| Formula | System | Functional | Remark | C44 [GPa] | C55 [GPa] | C66 [GPa] |
|---|---|---|---|---|---|---|
| polar Pca2₁ phase of Hf₀.₅Zr₀.₅O₂ with 6.25 cat.% Y and Cl on 3.12% of anion sites | cell and ions relaxed to zero stress, single Hf₁₅Zr₁₅Y₂O₆₂Cl₂ SQS cell, single-domain state, 1 along the long axis, 3 along P measured from the fluorite phase | r2SCAN+rVV10 | not checked against measurements | 86 | 89 | 121 |